Calculated properties

r2SCAN predicts that a (110)-oriented Hf3ZnN surface [Pm-3m] has a surface energy of 2.12 J/m².
HSE06 with spin–orbit coupling gives the In0.3125Ga0.6875As0.125Sb0.875/In0.25Al0.75As0.6875Sb0.3125 interface, coherently strained to (001)-oriented GaSb an electron barrier from the first layer into the second of 0.326 eV, a hole barrier from the first layer into the second of 0.569 eV, a computed first layer's gap of 0.333 eV and a computed second layer's gap of 1.23 eV.
r2SCAN+rVV10 predicts that SrSe(100) (Fm-3m) grown on ScPdSb(110) (F-43m), lattice match 2 has a work of separation of 0.762 J/m², a shortest distance across of 2.81 Å and an interface dipole of -1.18 eV.
r2SCAN+rVV10 with HSE06 band edges gives the CaO2(001) (I4/mmm)/SnO2(110) (P42/mnm) interface a valence offset (film less substrate) of 2.01 eV and a conduction offset (film less substrate) of 4.27 eV.